When a Zn atom (bonded to 4 O; 3.63 Å from the defect) at an O vacancy holding one H (charge +1; as H on metal; the missing O was bonded to 1 In, 1 Ga and 1 Zn; nearest metals Ga at 1.5 Å, Zn at 2.4 Å, In at 3.3 Å, Zn at 3.4 Å and Zn at 3.4 Å) in low-density amorphous InGaZnO$_{4}$ (5.24 g/cm³) is calculated with r²SCAN (remark: not checked against measurements; a learned potential made the glass; without the cell's charged background, about 0.2 eV higher per unit of positive charge; with the core hole its sign may differ), the Zn 1s XPS binding energy shift (initial-state approximation) referenced to the mean of all Zn sites in the defect-free film is 0.17 eV and the initial-state Zn 1s core-level shift (CLS) from the same atom's binding energy in the pristine structure is 0.29 eV.